Task: estimate the HSE06 on r2SCAN geometries result for an O atom (bonded to 1 Ga and 3 Zn; 3.05 Å from the defect) at an O vacancy (charge 0; the missing O was bonded to 3 Ga; nearest metals Ga at 1.6 Å, Ga at 1.7 Å, Ga at 2.4 Å, Zn at 3.0 Å and Zn at 3.4 Å) in gallium zinc oxide (amorphous, 1 Ga per 1 Zn) (remark: such values missed their lab check; a learned potential made the glass).
Answer: C_Q (e²qQ/h) of ¹⁷O 3.54 MHz

Q: What does PBEsol on rescaled r2SCAN geometries give for one C atom captured by the Si monovacancy in trimolybdenum silicide (Pm-3n) (carbon with 6 Mo in its first coordination shell) (remark: not checked against measurements)?
A: The vacancy trapping energy of interstitial carbon neglecting zero-point energy (positive when trapping is favorable) is 2.78 eV and the E_b(C–vacancy) for interstitial C (positive = bound, incl. r²SCAN ZPE) is 2.84 eV.

Task: estimate the r²SCAN result for the Si-Zr pair (Si_Hf–Zr_Hf) in monoclinic hafnium dioxide (charge -1, C1 symmetry, local vibrational mode: the 2nd highest of 2, mainly a stretch of O-Si) (remark: may lie within the host's longitudinal optical band).
Answer: fraction of the mode's kinetic energy on one O atom 1.67 Å from the defect Si atom 0.62 and fractional contribution of the defect's silicon atom to the kinetic energy of the mode 0.20

Task: estimate the HSE06 on r2SCAN+rVV10 geometries result for polar orthorhombic (Pca21) Hf0.5Zr0.5O2 with Er on 6.25% of the cation sites and compensating vacancies on 1.56% of the O sites ((111) film at -2% biaxial strain, one quasi-random Hf15Zr15Er2O63 cell, uniform polarization reversal with the polar and spacer layers swapping roles) (remark: 4f levels left out).
Answer: calculated band-gap energy (at the transition state) 5.18 eV